First-principles data

DFT-HSE06 run on As3LaMg2Zn [P63/mmc, no. 194] finished: electron effective mass = 0.41 electron masses
DFT-r2SCAN run on GeHfNb2Si2Ti3 [Amm2, no. 38] finished: volume = 16 Å³ per atom
DFT-r2SCAN run on Ba8LaSe10Y [P4, no. 75] finished: density = 5.160 g/cm³, mean distance to the nearest neighbour = 3.100 Å, lattice constant a = 10.22 Å, lattice constant c = 6.515 Å, mean distance from the Se site to its first shell of neighbours = 3.203 Å
SevenNet-0+D3(BJ) (machine-learned potential) run on Be2Cs2F8Sr [R-3m, no. 166] finished: formation energy = -3.3 eV per atom
PET-OMat-S (machine-learned potential) run on CrW3Zr2 [R-3m, no. 166] (remark: without LO-TO splitting) finished: highest zone-center phonon = 300 cm⁻¹
DFT-PBEsol run on ordered SrCuSi0.5Ge1.5 [Amm2, no. 38] finished: density of states within about 0.2 eV of the Fermi level = 0.344 states/eV per atom, shear modulus (Hill average) = 42.96 GPa, Young's modulus (Hill average) = 107.5 GPa, Poisson's ratio (Hill average) = 0.251, longitudinal speed of sound in a polycrystal = 4.740 km/s, transverse speed of sound in a polycrystal = 2.733 km/s
DFT-PBEsol run on LaPt3RhRu [Imma, no. 74] finished: density of states within about 0.4 eV of the Fermi level = 0.930 states/eV per atom, shear modulus (Hill average) = 86.44 GPa, Young's modulus (Hill average) = 227.3 GPa, Poisson's ratio (Hill average) = 0.315, longitudinal speed of sound in a polycrystal = 4.697 km/s, transverse speed of sound in a polycrystal = 2.442 km/s
r²SCAN+rVV10 run on alpha-OPb, +2% uniaxial strain along [110] finished: lattice constant a = 4.021 Å, lattice constant c = 4.927 Å, density = 9.310 g/cm³, mean distance to the nearest neighbour = 2.325 Å, shortest distance from Pb to its first shell of neighbours = 2.325 Å, longest distance from Pb to its first shell of neighbours = 2.325 Å; vs experiment: unstrained OPb (OPb type, P4/nmm): a = 3.97, c = 5 Å; unstrained OPb (red, P4/nmm): density 9350 kg/m³ (298 K)
DFT-r2SCAN run on Cu2O4Y [I41/a, no. 88], +1.5% biaxial strain in the (001) plane finished: volume = 11 Å³ per atom
HISS run on Ti2Ni4ZnAl [P-3m1], -3.6% uniaxial strain along [1-100], other dimensions held finished: density of states within about 0.2 eV of the Fermi level = 0.547 states/eV per atom, energy relative to the unstrained cell = 13.91 meV/atom, uniaxial stress, positive in tension = -10.32 GPa
DFT-PBEsol run on GaH5Sn [Immm, no. 71] finished: formation energy = 0.3 eV per atom
LDA+U run on MnSO4 [Cmcm] finished: magnetic moment = 0.8 μB per atom